Calculated properties

r2SCAN meta-GGA predicts that the (100) surface of HfPd4Au4 in I4/mmm (8.6 Å film) has a calculated electronic band gap of 0.00 eV.

r2SCAN meta-GGA predicts that Sr₃Pd₂Ge₄ (110) in C2/m (7.8 Å slab) has a calculated electronic band gap of 0.00 eV.

HISS gives a film with its surfaces parallel to the (010) planes of Mg₃In₂Ga (thickness ≈ 14 Å, indexed as {110} in the underlying tetragonal cell, Pb substituted for the outermost Ga) a calculated electronic band gap of 0.00 eV.

HSE06 hybrid DFT predicts that Cd₂HgC₃N₆ in C2/m has a calculated electronic band gap of 2.48 eV.